DFT results

At the DFT (r2SCAN) level, InSb [F-43m, no. 216] ((111)[11-2] shear loading, all other σ_ij = 0) shows an In-Sb bond length (most elongated bond of this type) under a shear strain of 0% of 2.840 Å, an In-Sb bond length (most elongated bond of this type) under a shear strain of 1.4% of 2.842 Å, an In-Sb bond length (most elongated bond of this type) under a shear strain of 3.5% of 2.847 Å, an In-Sb bond length (most elongated bond of this type) under a shear strain of 7% of 2.853 Å, an In-Sb bond length (most elongated bond of this type) under a shear strain of 10.5% of 2.860 Å and an In-Sb bond length (most elongated bond of this type) under a shear strain of 14% of 2.867 Å.